Calculated properties

Formula, System, Method, Remark, "log10(k1/s⁻¹), forward step, T = 200 °C", "log10(k1/s⁻¹), forward step, T = 300 °C", "log10(k1/s⁻¹), forward step, T = 400 °C", "lg(k_rev/s⁻¹) at 300 °C, site-normalised, unit coverages", Base-10 logarithm of the reactive sticking coefficient at 300 °C
the reaction cyclo[C(CH2CH3)(SiH3)CHCHCHCH]* → cyclo[C(CH2CH3)(SiH2)CHCHCHCH]* + H* on Ni-terminated δ-Ni2Si(100) (axes b < a < c), -, harmonic transition-state theory on r2SCAN+rVV10//rev-vdW-DF2, the same calculation in rev-vdW-DF2 missed its lab check on barriers; it probably has a faster way to split, 13.0, 13.1, 13.1, 10.7, 0.0
the reaction Ir(EtCp)(cod)* → Ir(cyclo[C(CHCH3)CHCHCHCH])(cod)* + H* on Ir(211), "cod: 1,5-cyclooctadiene", harmonic transition-state theory on r2SCAN+rVV10//rev-vdW-DF2, the same calculation in rev-vdW-DF2 missed its lab check on barriers, 6.8, 8.0, 8.8, -2.5, 0.0